Formula  Case  Theory  Remark  Result
In at the Σ11 (332)[1-10] symmetric tilt grain boundary in fcc Cu  one solute atom per 1.20 nm²  r2SCAN  not checked against measurements  solute energy at the fracture surface, left in place after cleavage, relative to substitutional solution in bulk Cu (negative = segregates) -1.20 eV
Pd at the coincidence-site interface formed by Cu(111) and wurtzite-type AlN(000-1) with N termination  1 solute per 0.72 nm², 13:9 surface unit cell match, twist angle 13.9°, AlN strain -2.2% and -2.2%  r2SCAN  not checked against measurements; an idealized interface, with no sites tried inside the AlN; the cell's two interfaces act on each other across the thin layer; the fracture surfaces are metastable; the conductor would break within itself first  fracture-surface segregation energy of a solute in Cu, from a bulk substitutional site to the Cu fracture surface, negative if bound -0.35 eV
As at the coincidence interface of Cu(111) with Ru(0001)  one solute atom per 0.72 nm², matched at 13:12 surface cells, rotated by 16.1°, Ru strained by -2.7% and -2.7%  r2SCAN  not checked against measurements; an idealized interface, with no sites tried inside the Ru; the conductor would break within itself first  segregation energy E_seg^surf for the Ru free surface exposed by fracture, measured from a substitutional bulk Cu site (< 0 if bound) -2.09 eV